r2SCAN predicts that CdSe (P63mc) (wurtzite structure, in shear on (10-10) along [-12-10], other stresses relaxed) has a separation of the cadmium–selenium neighbours most extended by the load when sheared to 0% strain of 2.654 Å, a separation of the cadmium–selenium neighbours most extended by the load when sheared to 1.4% strain of 2.654 Å, a separation of the cadmium–selenium neighbours most extended by the load when sheared to 3.5% strain of 2.655 Å, a separation of the cadmium–selenium neighbours most extended by the load when sheared to 7% strain of 2.658 Å, a separation of the cadmium–selenium neighbours most extended by the load when sheared to 10.5% strain of 2.666 Å and a separation of the cadmium–selenium neighbours most extended by the load when sheared to 14% strain of 2.675 Å.

r2SCAN predicts that an Al atom occupying an Y lattice site next to a native O interstitial (Al(Y)–O(i)) in bixbyite O3Y2 (charge 0, on the Y site with 6 O at 2.25 to 2.33 Å, atom: Al with 5 O at 1.83 to 2.09 Å, part of the defect) has a QTAIM atomic charge of Al in the ground state of 2.49 e.

HSE06 on r2SCAN geometries predicts that an In atom (neighbours O at 2.05, 2.09, 2.11, 2.15 and 2.24 Å; nearest metal Ga at 2.95 Å; 2.57 Å from the defect) at an O vacancy with one H 3.0 Å away (charge 0; as H on metal; the missing O was bonded to 2 In, 1 Ga and 1 Zn; the metals nearest to the vacant site are In at 1.9 Å, In at 2.0 Å, In at 2.6 Å, In at 2.9 Å and In at 3.4 Å) in amorphous indium gallium zinc oxide with an atomic ratio of In:Ga:Zn = 2:3:1 (remark: not checked against measurements; a learned potential made the glass; the structure isn't a minimum in HSE06; this method's Ga and In couplings were 30 to 70% too small in two measured radicals; the isotropic part lacks core polarization; this form is never the stable one in HSE06) has a ¹¹⁵In isotropic hyperfine coupling constant of 40.9 MHz, a ¹¹⁵In HFCC (smallest-magnitude principal component) of 37.5 MHz, a principal hyperfine parameter A_ii of ¹¹⁵In (second largest in magnitude) of 39.7 MHz and a ¹¹⁵In HFCC (largest-magnitude principal component) of 45.3 MHz.

r2SCAN predicts that a Ga atom (bonded to 4 O; 3.41 Å from the defect) at an O vacancy holding two H (charge +2; as one H on metal and a hydroxyl; the missing O was bonded to 1 In and 2 Zn; nearest metals Zn at 1.9 Å, Zn at 2.0 Å, In at 2.1 Å, In at 3.3 Å and Ga at 3.4 Å) in amorphous In-Ga-Zn oxide (In:Ga:Zn = 3:1:2) (remark: not checked against measurements; a learned potential made the glass; without the cell's charged background, about 0.2 eV higher per unit of positive charge; with the core hole its sign may differ) has an initial-state ΔBE(Ga 1s) vs. the Ga mean in the defect-free film of 0.30 eV and an initial-state contribution to the Ga 1s binding energy shift, referenced to the same atom with no defect present of 0.02 eV.

PBEsol at r2SCAN's lattice gives a B atom occupying a Ga lattice site next to a Mn atom occupying a Ga lattice site (B(Ga)–Mn(Ga)) in GaN (charge +1, C1 symmetry, local vibrational mode: the 3rd highest of 10) (remark: may lie within the host's longitudinal optical band) a harmonic frequency ω of 737 1/cm.

r2SCAN on r2SCAN+rVV10 geometries predicts that a surface O atom (bonded to 2 Ti, and to Ti of the adsorbate; 0.8 Å below the adsorbate-free surface's top heavy atom) beside intact adsorbed TiCl4 on (001)-oriented anatase TiO2 after surface hydroxylation (4.7 × 10¹⁴ terminal OH groups/cm²) (adsorption density 0.78 nm⁻²) (remark: the real surface's full reconstruction is left out; a bond of the surface opens) has a Q_Bader of O (ground state) of -1.13 e and a Bader charge on O in the core-hole state, including the charge of the hole of -0.73 e.

PBEsol on rescaled r2SCAN geometries gives S trapped at a vacancy of Si in Ti5Si3 (P63/mcm) (S next to 9 Ti and 2 Si, including the vacancy's formation, S taken from H2S with release of H2, removed Si referred to the pure element) (remark: not checked against measurements) an energy of solution ΔE_sol (ZPE not included) of -0.70 eV and an energy of solution corrected for zero-point vibrations using r2SCAN frequencies of -0.79 eV.

r2SCAN predicts that an O atom (bonded to 3 In; 3.08 Å from the defect) at an O vacancy (charge 0; the missing O was bonded to 1 In and 2 Ga; nearest metals In at 1.4 Å, Ga at 1.8 Å, Ga at 2.3 Å, In at 3.5 Å and In at 3.5 Å) in amorphous indium gallium zinc oxide with an atomic ratio of In:Ga:Zn = 3:1:1 (remark: such values missed their lab check; a learned potential made the glass; it may ionize in a larger cell) has a C_Q(¹⁷O) of 3.75 MHz and an asymmetry parameter of the nuclear quadrupole interaction of 0.22.

RPBE//rev-vdW-DF2 predicts that the reaction ZrCp2* → Zr(Cp)* + (Cp)* on Al-terminated D023-ZrAl3(110) (remark: the saddle is mainly another motion than the bond's breaking) has a transition-state energy relative to the adsorbed reactant of 0.04 eV.

r2SCAN gives In_B substitutional defect at a 30° Shockley partial with B core in AsB (F-43m) (Burgers vector 1/6⟨112⟩, line along ⟨110⟩, glide plane (111), core structure: glide set, with its core atoms paired along the line, one defect per 13.5 Å of line) a nearest-neighbor distance of In at the dislocation core, charge state 0 of 2.44 Å, a Löwdin charge on In at the dislocation core in charge state 0 of 0.18 e, a core-centre distance of the minimum-energy site, charge 0 of 2.9 Å and a ΔV/V (Voronoi) of its most favorable site in the clean core (q = 0) of 6.6 %.

r2SCAN predicts that an O atom (bonded to 2 Ga and 2 Zn; to 1 Ga and 2 Zn without the defect; 3.89 Å from the defect) at an O vacancy (charge +2; the missing O was bonded to 1 In, 1 Ga and 1 Zn; nearest metals Ga at 2.0 Å, Zn at 2.3 Å, In at 2.8 Å, Ga at 3.1 Å and Zn at 3.1 Å) in amorphous indium gallium zinc oxide with an atomic ratio of In:Ga:Zn = 1:4:1 (remark: such values missed their lab check; a learned potential made the glass; includes a lasting rearrangement of the glass) has a C_Q(¹⁷O) of -3.32 MHz and an asymmetry parameter of the nuclear quadrupole interaction of 0.75.

rev-vdW-DF2 on r2SCAN+rVV10 geometries gives the reaction Si-C + HCl → Si-Cl + H-C of one molecule with one Si-C bond in non-crystalline SiOCN with 11 atom % H (represented by Si40O40N18C10H14) (for cleavage of one typical Si–C bond of length 2.02 Å, Si center bound to 2 O and 2 C, departing C bound to 4 Si, angles at C of 100°, 110° and 122° to the bond) (remark: not checked against measurements; the glass is a bond-switching model) an insertion energy of the intact molecule from the gas phase to a site beside the bond in the empty glass of -0.34 eV.

r2SCAN+rVV10 predicts that rock salt Zn0.67Mg0.33O with S on 2.08% of the anion sites (unstressed, disorder represented by a single Zn32Mg16O47S quasirandom cell) has a mean net Bader charge of Zn of 1.31 e, a mean net Bader charge of Mg of 1.75 e, a mean net Bader charge of O of -1.47 e and a mean net Bader charge of S of -1.03 e.

LAK on r2SCAN geometries gives an O atom (bonded to 3 In and 1 Zn; 3.03 Å from the defect) at an O vacancy (charge +2; the missing O was bonded to 3 In and 1 Zn; nearest metals Zn at 1.3 Å, In at 2.3 Å, In at 2.4 Å, In at 2.9 Å and Zn at 3.2 Å) in amorphous indium zinc oxide with an atomic In:Zn ratio of 5:1 (remark: such values missed their lab check; a learned potential made the glass; includes a lasting rearrangement of the glass) a C_Q(¹⁷O) of -1.41 MHz.

ωB97M-V/SMD//B3LYP-D4 gives the first transition state in the aqueous cleavage of the Si-Ge bond of Si(GeH3)(OH)2-GeH3 (a cluster model of SiGe) by OH⁻ (no further explicit waters, etchant at 1 mol/L, associative path; at this point: Si-O forms and H transfer) a Wiberg bond order between the central Si and the leaving Ge of 0.88, a central Si atomic charge (IAO) of 1.19 e, an IAO atomic charge on the departing Ge atom of 0.13 e and a bond order (Wiberg) of the nascent Si–O bond of 0.18.

r2SCAN molecular dynamics predicts that the recoil ejection of N from the surface of initially bare Cu(110), then modified (added N: 11.2 per nm²) (kick along the outward normal to the N atom, which has 4 N-Cu bonds to the surface and is outermost, 0.72 nm² cell at 0 K, one trajectory after a recoil of 6.331 eV) has a backward pull on the N atom 5.9 fs into the trajectory of 3.29 eV/Å, a backward pull on the N atom 12.77 fs into the trajectory of 3.93 eV/Å, a backward pull on the N atom 20.36 fs into the trajectory of 2.92 eV/Å, a backward pull on the N atom 33.13 fs into the trajectory of 0.66 eV/Å, a backward pull on the N atom 48.68 fs into the trajectory of 0.33 eV/Å and a backward pull on the N atom 65.52 fs into the trajectory of 0.19 eV/Å.